Simulation summary

Q: What does DFT-PBEsol give for Mg3GeTe4 [I-42m, No. 121]?
A: The average volume per atom is 34.3 Å^3/atom.

Q: What does DFT-HSE06 give for the Hf-Rh-Pd compound Hf4RhPd [P4/mmm, No. 123]?
A: The average volume per atom is 19.1 Å^3/atom.